{"formula": "Cd2HgSe2Te", "sg": "Cm", "xc": "Stillinger-Weber (force field)", "bulk modulus [GPa]": 49}
{"formula": "ZrPS", "sg": "P4/nmm", "case": "(100)-oriented surface, 7.1 Å thick film", "xc": "HSE06 hybrid DFT", "remark": "doubtful: this k-mesh is coarse for a metal", "conduction band minimum below the vacuum level [eV]": 4.43}
{"formula": "BiRuAs", "sg": "P21/c", "xc": "DFT (PBEsol)", "remark": "without LO-TO splitting", "highest Γ-point phonon frequency [1/cm]": 301}
{"formula": "Mg2Al2S2Se3", "sg": "P-3m1", "case": "sheet, 2 layers", "xc": "HSE06+D3", "average distance from each atom to its closest neighbor [Å]": 2.372, "thickness between the outermost atoms [Å]": 28.08, "average spacing between adjacent layers [Å]": 15.80}